Simulation summary

4H-SiC (space group P6₃mc), As_Si-P_C associate, at the h site of C and the k site of Si, spin moment 1 μB in charge state +1 and 0 μB in charge state 0 by DD-r²SCAN (remark: one charge is never the lowest (negative U); the same atoms are lower as another defect; such values missed their lab check) → Eem for electron capture at q = +1 (vertical, if radiative) 0.26 eV, vertical photoionisation energy for electron release from charge state 0 1.59 eV, vertical luminescence energy for valence-band hole capture, initial defect charge 0 1.92 eV, vertical optical transition energy for hole ionization at q = +1 3.24 eV
amorphous phase of In-Ga-Zn-O with 1:4:1 cation stoichiometry, O atom (bonded to 2 Ga and 1 Zn at 1.85 to 1.97 Å), pristine, quenched model 6 by LAK on r²SCAN geometries (remark: such values missed their lab check; a learned potential made the glass) → ¹⁷O C_Q 4.52 MHz
Ge-I, vanadium on a lattice site, at the measured lattice, charge -1, spin 1, about Td symmetry, nucleus: Ge with 4 Ge at 2.44 to 2.45 Å, 4.02 Å from the atom with the most spin, mean of 12 alike by r²SCAN on HSE06 geometries (remark: the isotropic part lacks core polarization) → isotropic hyperfine coupling A_iso of the ⁷³Ge nucleus -4.31 MHz, uniaxial part (A∥ − A_iso)/2 of the Ge-73 hyperfine tensor -0.07 MHz
aqueous H₂O₂–NH₃ oxidation of the Ge–H bond of GeH₂(GeH₃)–H as a molecular model of germanium, one-step oxidation mechanism, with 3 additional explicit waters, etchant as a preformed complex at 1 M by ωB97M-V/SMD//B3LYP-D4 (remark: this method missed its lab check) → reactant complex (RC) electronic energy relative to infinitely separated reactants -24.6 kJ mol⁻¹, Eel(product complex) − Eel(separated reactants) -391.9 kJ mol⁻¹